compound  space group  method  remark  calculated band gap [eV]  expt.
VYSi  P4/nmm, tetragonal  DFT (r2SCAN)  -  0.0  -
CsRb3I4  Pm-3m  hybrid DFT (HSE06)  -  4.9  -
ZnSiO3  Ibam  hybrid DFT (HSE06)  -  5.7  -
V4AuAl3  Immm  DFT (r2SCAN)  -  0.0  -
CsH₂  C2/m, monoclinic  hybrid DFT (HSE06)  -  3.5  -
IrNi₂CuO₆  R3, rhombohedral  r2SCAN+U  -  0.0  -
AuFr₂O₂  I4/mmm, tetragonal  hybrid DFT (HSE06)  -  1.0  -
PuZn₃Cs₂F₁₂  C2/m, monoclinic  r2SCAN+U  -  1.0  -
C16H12CdN10S2  P-1  hybrid DFT (HSE06)  -  4.2  -
TbPr₂Na₃Te₆  C2/m, monoclinic  hybrid DFT (HSE06)  4f levels left out  1.7  -
SnMnF₄  C2, monoclinic  hybrid DFT (HSE06)  -  4.5  -
Cu₅Mg  C2/m, monoclinic  DFT (r2SCAN)  -  0.0  -
SmBi2O4Cl  P4/mmm  hybrid DFT (HSE06)  4f levels left out  2.3  -
Al₂EuSe₄  Cccm, orthorhombic  hybrid DFT (HSE06)  -  3.1  -
Rh₂CoTe₄  C2/m, monoclinic  hybrid DFT (HSE06)  -  0.0  -
SrPbBr4  C2/m  hybrid DFT (HSE06)  -  3.9  -
Ir₂RhHf₄  R3̄m, rhombohedral  DFT (r2SCAN)  -  0.0  -
Sc4Pd3Al  P4/mmm  DFT (r2SCAN)  -  0.0  -
RuCaSrO₄  I4mm, tetragonal  hybrid DFT (HSE06)  -  0.0  -
NaCoCrSe3  P21/m  DFT (r2SCAN)  -  0.0  -
IrBaK₂O₅  Immm, orthorhombic  DFT (r2SCAN)  -  0.7  -
CoAsO4  C2/m  hybrid DFT (HSE06)  -  4.2  -
RbZn2SbH2  Cmcm  hybrid DFT (HSE06)  -  2.2  -
Ta3Te4Se2  P3m1  hybrid DFT (HSE06)  -  0.0  -
AuCu  C2/m, monoclinic  hybrid DFT (HSE06)  -  0.0  -
Ga7Se10  R32  hybrid DFT (HSE06)  -  2.6  -
InMg₂SbN₄  Pmn2₁, orthorhombic  hybrid DFT (HSE06)  -  2.2  -
BiSn₂In  I4/mmm, tetragonal  hybrid DFT (HSE06)  -  0.0  -
Sb3O2F5  P2/c  hybrid DFT (HSE06)  -  4.9  -
Al₁₄Ca₁₂O₃₃  I4̄, tetragonal  hybrid DFT (HSE06)  -  3.2  Al14Ca12O33 (I-43d): band gap 7.0 eV (stoichiometric insulating C12A7, approximate)
AlCsP₂Se₇  C2, monoclinic  hybrid DFT (HSE06)  -  2.4  -
Na2CdAcF8  Pmmm  DFT (r2SCAN)  -  0.0  -